Compound  Symmetry  System  Functional  Remark  Result
orthorhombic In5Y3  Cmcm, no. 63  r²SCAN geometry, b < a < c setting  DFT-r2SCAN  -  (ρ₀λ)_a, constant mean free path 21.1 ×10⁻¹⁶ Ω m²; ρ₀λ product along b (constant mean free path approximation) 30.3 ×10⁻¹⁶ Ω m²; resistivity–mean free path product for transport along c, constant-λ approximation 21.4 ×10⁻¹⁶ Ω m²; resistivity scaling figure of merit ρλ (constant-λ approximation, from orientation-averaged σ) 23.6 ×10⁻¹⁶ Ω m²
Ni2Si  Pnma  -  DFT-r2SCAN  not checked against measurements  combined area of the spin-up and spin-down Fermi surfaces 26.6 Å⁻²; Fermi velocity averaged over the Fermi surface 4.57 ×10⁵ m/s; Fermi-level DOS per atom 0.501 states/(eV atom)
hydroxylated α-Al2O3(0001), with 15.3 bridging OH per nm²  -  band of the antisymmetric deformation of CH3 bonded to Si (6 modes per cell) at the reacting site after the step O-H* + SiMe3(NMe2) → O-SiMe3* + HNMe2, 1.4 nm² cell  r2SCAN+rVV10  such values missed their lab check in r2SCAN+rVV10; the product may have lower forms  intensity-weighted mean harmonic frequency 1475 cm⁻¹; harmonic frequency with H replaced by D 1065 cm⁻¹
amorphous SiO2 with 2.1 OSiMe3 and 2.1 OH per nm²  -  surface O atom (bonded to 2 Si; 4.9 Å below the surface's top heavy atom; one of 17 alike)  r2SCAN+rVV10  one small patch, and a learned potential made the glass; the surface is metastable, as it has a lower form  bonded O–Si distance 1.64 Å